DFT results

Formula  Case  Functional  Length of the shortest adsorbate-to-surface C-Mo bond [angstrom]
1,3-dimethylimidazol-2-ylidene adsorbed on bare Mo(110)  coverage 0.89 per nm², intact  vdW-DF2  2.18